atomic N adsorbed on a free monolayer of h-BN, adsorbate loading of 0.74 per nm² / r2SCAN+rVV10 / net atoms-in-molecules (Bader) charge on the adsorbate: -0.66 e / vacuum level shift upon adsorption: 0.29 eV / size of the Hirshfeld-partitioned spin moment on the adsorbed species: 0.79 μB
C₆H₆* + O* → cyclo[CCHCHCHCHCH]* + OH* on the Ru(0001) surface / harmonic transition-state theory on r2SCAN+rVV10//rev-vdW-DF2 (remark: the same calculation in rev-vdW-DF2 missed its lab check on barriers) / log10 of the site-normalized forward rate constant in s⁻¹ at unit coverages, 200 °C: -7.0 / log10 of the site-normalized forward rate constant in s⁻¹ at unit coverages, 300 °C: -3.5 / log10 of the site-normalized forward rate constant in s⁻¹ at unit coverages, 400 °C: -1.1 / log10 kb (s⁻¹ per site, unit coverages) at 300 °C: 5.5